Calculated properties

At the r2SCAN with semicore states level, an O atom (bonded to 2 In and 1 Ga at 1.82 to 2.12 Å) in amorphous InGaZnO4 of low density (5.24 g/cm³) (defect-free, quenched sample 4) (remark: such values missed their lab check; a learned potential made the glass) shows a C_Q (e²qQ/h) of ¹⁷O of 5.65 MHz.